compound & space group & system & theory & remark & result \\
\hline
gas-phase reaction CBr2 → CBr + Br & - & - & a collision-limit estimate on r2SCAN-D4//PBE0-D3(BJ) & not checked against measurements; the program warned about an electronic state & log10 of an upper bound on the high-pressure rate constant in s⁻¹ (200 °C) -13.6; log10 of an upper bound on the high-pressure rate constant in s⁻¹ (300 °C) -8.4; log10 of an upper bound on the high-pressure rate constant in s⁻¹ (400 °C) -4.8 \\
amorphous In-Ga-Zn oxide (In:Ga:Zn = 4:2:3) & - & Ga atom (bonded to 4 O; 2.71 Å from the defect) at an O vacancy holding one H (charge -1; as H on metal; the missing O was bonded to 1 In, 1 Ga and 2 Zn; nearest metals Zn at 1.6 Å, In at 2.0 Å, In at 2.2 Å, Zn at 2.3 Å and Ga at 3.0 Å) & DFT-r2SCAN & not checked against measurements; a learned potential made the glass; it may ionize in a larger cell; metals trap two of the electrons, and in HSE06 such forms are almost never as stable as charge +1; without the cell's charged background, about 0.2 eV higher per unit of positive charge; with the core hole its sign may differ & initial-state Ga 1s binding-energy shift (relative to its element's mean in the defect-free film) 0.12 eV; initial-state Ga 1s binding-energy shift (relative to the same atom without the defect) -0.14 eV \\
monoclinic ordered Hf₀.₅Zr₀.₅O₂ & Pc, monoclinic & complex of a hydrogen interstitial and a missing zirconium atom, polar orthorhombic phase, Hf and Zr in alternate (001) planes, charge -3 & DFT-r2SCAN & - & Bader charge of Zr (one atom 3.6 Å from the defect's centre) 2.63 e; Bader charge of O (one atom 3.7 Å from the defect's centre) -1.34 e; Bader charge of Hf (one atom 3.7 Å from the defect's centre) 2.63 e; Bader charge of Hf (one atom 3.8 Å from the defect's centre) 2.64 e \\
initially bare bixbyite Y2O3(111), after adsorbing 4.6 HCl per nm² & - & removal of one surface atom as H2O(g), 1.94 nm² cell & HSE06//r2SCAN+rVV10 & not checked against measurements; a rebuilt layer, which a real surface needn't reach; an upper bound & removal energy (at the easiest site found, with any ligands taken from the surface) 1.17 eV \\
non-crystalline Ga-Zn oxide of metal composition Ga:Zn = 1:1 & - & O atom (bonded to 2 Ga and 1 Zn; 3.82 Å from the defect) at interstitial H (charge -1; as a hydroxyl; nearest metals Zn at 2.3 Å, Ga at 2.3 Å, Ga at 2.5 Å, Ga at 3.2 Å and Zn at 3.3 Å) & DFT-r2SCAN & such values missed their lab check; a learned potential made the glass; it may ionize in a larger cell; metals trap two of the electrons, and in HSE06 such forms are almost never as stable as charge +1; includes a lasting rearrangement of the glass & quadrupole coupling C_Q of ¹⁷O 4.18 MHz; field-gradient asymmetry η 0.82 \\
AuAl & P21/m & cell with β = 92° & PBEsol + defect scattering theory & not checked against measurements; this defect holds the excess only below a site fraction of about 1e-06 at 400 °C & residual resistivity per at.% of excess Al (dilute limit, with Au vacancy as the compensating defect, at the 2e Au site whose nearest neighbor is Al at 2.59 Å) 15.0 μΩ cm \\
BO(a) → B(a) + O(a) dissociation step on the Si-terminated (112) facet of tetragonal WSi₂ & - & - & harmonic transition-state theory on RPBE//rev-vdW-DF2 & an adsorbed atom has sunk below the surface; the surface itself rearranges; a lower path, on which other bonds change too, may exist; the barrier may be too low, as DFT didn't follow the whole path & log10 of the backward rate constant in s⁻¹ (300 °C, per site at unit coverages) 1.0 \\
aqueous etch step in which OH⁻ breaks the Si-O bond of the Zr-silicate cluster Si(OH)₃-OZr(OH)₃ & - & 3 further explicit waters, etchant at 1 mol/L, associative path & r2SCAN-D4/SMD//B3LYP-D4 & this method missed its lab check; in ωB97M-V/SMD it lies below a neighboring minimum, so is no barrier from that side; includes the metal's uptake of water; the metal may hold too few waters; forms with a further bridge, which can be much lower, were left out & Gibbs energy of the second transition state relative to the separated reactants (H transfer, 25 °C) -9.6 kJ/mol \\
hexagonal aluminum nitride AlN & P6₃mc, hexagonal & N recoil, wurtzite structure, bonded to 4 Al, 192-atom cell at 0 K, kicked about 3° off [0001], 69° from pointing at a bonded neighbour, on a line that passes 0.2 Å from the Al atom 3.1 Å ahead, one trajectory after a recoil of 74 eV & r2SCAN molecular dynamics & - & kinetic energy of the struck atom (at 2.47 fs) 70.67 eV; kinetic energy of the struck atom (at 3.54 fs) 67.93 eV; kinetic energy of the struck atom (at 5.37 fs) 58.21 eV; kinetic energy of the struck atom (at 7.75 fs) 12.54 eV; kinetic energy of the struck atom (at 11.95 fs) 13.32 eV; kinetic energy of the struck atom (at 17.16 fs) 11.39 eV \\
OH⁻-mediated Si–Ge bond scission in the SiGe model cluster SiH(GeH₃)(OH)-GeH₃ in water & - & 3 further explicit waters, etchant at 1 mol/L, associative path & PBE0-D3(BJ)/SMD//B3LYP-D4 & this method missed its lab check; the change with temperature is unreliable; ωB97M-V's barriers for Ge and SiGe are far above those from measured etch rates & log10 of the Eyring rate per bond in s⁻¹ (80 °C, 1 mol/L of etchant) 3.9 \\
cubic intermetallic RuAl & Pm-3m, cubic & in tension along [100], other stresses relaxed & RPBE & the same calculation in r2SCAN missed its lab check & ideal tensile strength (first peak of the true stress) 21.3 GPa \\
amorphous InGaZnO4 of low density (4.75 g/cm³) & - & O atom (bonded to 1 In, 1 Ga and 1 Zn at 1.84 to 2.12 Å), defect-free, quenched sample 5 & HSE06 on r2SCAN geometries & such values missed their lab check; a learned potential made the glass & quadrupole coupling C_Q of ¹⁷O 3.62 MHz \\
single substitutional N impurity in the surface plane of Rh(100) & - & N relaxes off the site & r2SCAN+rVV10 on rescaled rev-vdW-DF2 geometries & the same calculation in rev-vdW-DF2 missed its lab check on pure metals & substitution energy (N taken from gaseous NH3 minus 3/2 H2, Rh returned to solid Rh) 0.99 eV; segregation energy (from the like site 3.7 Å deep, negative if this site is favored) -2.79 eV \\
regular Sn-Al bond with added H near the interface of amorphous Al2O3 on SnO(001) & - & 0.7 Å into the SnO from interface 1 & r2SCAN+rVV10 & one site in one model; the passivant doesn't stay bonded at the defect; the defect moves or rebonds away from this site; not checked against measurements & binding energy (positive if bound) relative to interstitial H 5.3 Å into the SnO (Fermi level at the VBM of SnO) 0.77 eV; binding energy (positive if bound) relative to interstitial H 5.3 Å into the SnO (Fermi level at mid-gap of SnO) 0.77 eV; binding energy (positive if bound) relative to interstitial H 5.3 Å into the SnO (Fermi level at the CBM of SnO) 0.77 eV \\
gas-phase reaction SiEtF3 → SiEtF2 + F & - & - & a collision-limit estimate on r2SCAN-D4//PBE0-D3(BJ) & not checked against measurements & log10 of an upper bound on the high-pressure rate constant in s⁻¹ (200 °C) -56.0; log10 of an upper bound on the high-pressure rate constant in s⁻¹ (300 °C) -43.1; log10 of an upper bound on the high-pressure rate constant in s⁻¹ (400 °C) -34.1 \\
oxygen-vacancy–hydrogen complex near the interface of an amorphous Al₂O₃ film on amorphous In₃GaZn₂O₈ & - & 0.4 Å into the amorphous Al2O3 from interface 1 & DFT-HSE06 & one site in one model; one charge is only metastable; the passivant doesn't stay bonded at the defect; includes a wider rearrangement of the stack; its depth differs with its charge; this method missed its lab check & transition level above valence band of amorphous In3GaZn2O8 (+3/+1) 3.17 eV \\